Calculated properties

VLi2F5 (space group C2/c) by r2SCAN+U => average linear thermal expansion coefficient at 300 K from r2SCAN+U in the full quasi-harmonic approximation 29.5 ×10⁻⁶ K⁻¹, proportion of the positive part of the thermal expansion coefficient α at 300 K cancelled by phonons with Grüneisen parameter γ < 0, from r2SCAN with a Hubbard U correction 0.00 %, lowest principal coefficient of thermal expansion at 300 K from r2SCAN+U 17.7 ×10⁻⁶ K⁻¹, highest linear CTE in any direction (r2SCAN+U, 300 K) 39.2 ×10⁻⁶ K⁻¹